Simulation summary

We ran HISS+SOC on double perovskite CaBa2TeO6(110) surface (slab thickness = 8.9 Å) and found that its calculated bandgap is 4.36 eV. We ran DFT-LDA on the (100) surface of WPtCu in P4/nmm (5.5 Å film) and found that its WF is 5.03 eV. When a Sn atom occupying a vanadium lattice site (Sn(V)) in orthorhombic VSc3O7 in C2221 (sublattice concentration 1/4) is calculated with DFT-LDA (remark: doubtful: it includes the strain energy of another functional's geometry), the substitutional energy is 4.99 eV. When Cl substituting for O (site 2 of 3) in K6Fe2O5 in Cm (1 in 10) is calculated with r2SCAN+rVV10, the total magnetic moment per cell is 1 μ_B and the highest spin magnetic moment among all atomic sites is 3.309 μ_B. When a thin (0001)-oriented layer of Rh (thickness: approx. 13 Å) is calculated with GGA-PBEsol, the calculated bandgap is 0.00 eV. We ran LDA+U on a Zn atom occupying a Si lattice site (Zn(Si)) in monoclinic SiS2 in P21/c (sublattice concentration 1/12) and found that its total magnetic moment per cell is 1.939 μ_B and its highest spin magnetic moment among all atomic sites is 0.240 μ_B. We ran r²SCAN on a Cu atom occupying a Si lattice site (Cu(Si)) in Zn2SiO4 phase II (sublattice concentration 1/4) and found that its lattice parameter a is 7.037 Å, its unit-cell parameter c is 6.536 Å, its mean dopant–neighbour distance over the 4 closest atoms is 1.826 Å and its relative change in mean atomic volume is 1.716 %. We ran GGA-PBEsol on an Ir atom occupying a Ti lattice site (Ir(Ti)) in ilmenite TiMgO3 (sublattice concentration 1/8) and found that its total magnetic moment per cell is 0.998 μ_B and its highest spin magnetic moment among all atomic sites is 0.604 μ_B. When a (110) film of PtGe2 (about 11 Å thick, with Ni for the outermost Pt) is calculated with HSE (remark: doubtful), the WF is 4.71 eV. When a neutral F vacancy (site 3 of 3) in CuZnF5 in C2/c (28-atom cell) is calculated with r²SCAN (remark: not the ground state), the total magnetic moment per cell is 7 μ_B and the highest spin magnetic moment among all atomic sites is 1.183 μ_B. We ran r²SCAN on In5Ge in Cmmm and found that its N(E) within ~0.2 eV of EF is 0.424 states/eV per atom. We ran BLYP on a Sb atom occupying a Bi lattice site (Sb(Bi)) (site 2 of 2) in rhombohedral Bi2IrLiO6 in R3 (sublattice concentration 1/6) (remark: doubtful: it includes the strain energy of another functional's geometry) and found that its substitutional energy is 0.97 eV. We ran optB88-vdW on tetragonal Na2KCsSe2 in P4mm and found that its electron effective mass m* is 0.25 m_0. When a Cr atom occupying an Al lattice site (Cr(Al)) in L21 AlCo2Ta (sublattice concentration 1/8) is calculated with GGA-PBEsol, the N(E) within ~0.4 eV of EF is 0.557 states/eV per atom, the spin polarization ratio near the Fermi energy is 9.65 %, the total magnetic moment per cell is 18.78 μ_B and the highest spin magnetic moment among all atomic sites is 2.570 μ_B. We ran revM06 on an In atom occupying a Cu lattice site (In(Cu)) (site 1 of 2) in kesterite ZnCu2GeTe4 (sublattice concentration 1/10) (remark: doubtful) and found that its calculated largest gap near EF is 1.193 eV and its calculated E_LUMO − E_HOMO is 1.193 eV. We ran WC on RhNi4Cu4 in I4/mmm and found that its N(E) within ~0.2 eV of EF is 1.363 states/eV per atom, its spin polarization ratio near the Fermi energy is -17.68 % and its highest spin magnetic moment among all atomic sites is 0.126 μ_B.